{"formula": "NaPtPS4", "sg": "I4/mcm", "case": "external pressure of 1.5 GPa", "xc": "HSE06", "calculated min. direct gap [eV]": 2.825}
{"formula": "Ba3SiO5", "sg": "P-43m", "xc": "evGW0@r²SCAN", "calculated min. direct gap [eV]": 4.664}
{"formula": "Sc2MgS4", "sg": "R3m", "xc": "HSE06", "formation energy per atom [eV atom⁻¹]": -1.83}
{"formula": "KAsF4", "sg": "C2", "case": "-0.75% biaxial strain parallel to (001)", "xc": "HSE06", "calculated min. direct gap [eV]": 6.485}
{"formula": "BaSrW2O8", "sg": "I-4", "xc": "PBEsol", "volume [A^3/atom]": 15.4}
{"formula": "CuNiSb", "sg": "P4/nmm", "xc": "r²SCAN+rVV10", "density of states within about 0.2 eV of the Fermi energy [states/eV per atom]": 0.572}
{"formula": "SnHgSe2", "sg": "P63mc", "xc": "rVV10", "Hill shear modulus [GPa]": 6.33, "E_VRH [GPa]": 17.73, "c11 [GPa]": 35.72, "c12 [GPa]": 27.72, "c13 [GPa]": 18.33}
{"formula": "Ag2CdHfSe2Te2", "sg": "Fmm2", "xc": "BEEF-vdW", "calculated min. direct gap [eV]": 0.899}
{"formula": "MgZn7S4Se4", "sg": "P3m1", "xc": "r2SCAN", "formation energy per atom [eV atom⁻¹]": -0.98}
{"formula": "LaAg2", "sg": "I4/mmm", "xc": "HSE06", "softest optical mode frequency at q = 0 (negative if unstable) [cm-1]": 86.38}
{"formula": "AlB2P2As", "sg": "Imm2", "case": "external pressure of 5 GPa", "xc": "PBEsol", "remark": "doubtful: the gap is so narrow that the bands may be crossed or inverted", "calculated min. direct gap [eV]": 0.174}
{"formula": "MnGaGe", "sg": "P4/nmm", "case": "-2.4% uniaxial strain along [100], other dimensions held", "xc": "MACE-MPA-0 (machine-learned potential)", "strain energy per atom [meV atom⁻¹]": 4.100, "σ (uniaxial, tension positive) [GPa]": -3.737}
{"formula": "Mo6ZnSi", "sg": "Pm-3", "xc": "r2SCAN", "electron-phonon coupling constant λ": 0.409, "electronic mean free path ℓ at room temperature [nm]": 6.020}
{"formula": "Al2PAs", "sg": "R-3m", "xc": "PET-OMat-S (machine-learned potential)", "bulk elastic modulus [GPa]": 89}
{"formula": "MgIr3", "sg": "Imm2", "xc": "LDA", "density of states within about 0.2 eV of the Fermi energy [states/eV per atom]": 0.477, "mean Fermi velocity ⟨vF⟩ [10⁵ m/s]": 5.480}
{"formula": "BaSrPt2Ga2Sn4", "sg": "Amm2", "xc": "PET-OMat-S (machine-learned potential)", "bulk elastic modulus [GPa]": 59}